N2 adsorbed on Si/Ti-terminated C54-TiSi2(131) (axes a < b < c) was studied in detailed balance with unit sticking on r2SCAN+rVV10//rev-vdW-DF2 (remark: the same calculation in rev-vdW-DF2 missed its lab check on binding energies), where its log10 k_des (s⁻¹) at 200 °C equals 8.3, its log10 k_des (s⁻¹) at 300 °C equals 9.7 and its log10 k_des (s⁻¹) at 400 °C equals 10.6.
Within rev-vdW-DF2, SiCl₂CH₃* → SiClCH₃* + Cl* on Si-terminated TiSi(210) (b < c < a) (remark: not checked against measurements) is found to have a reaction energy at infinite separation of the adsorbed species of 0.02 eV.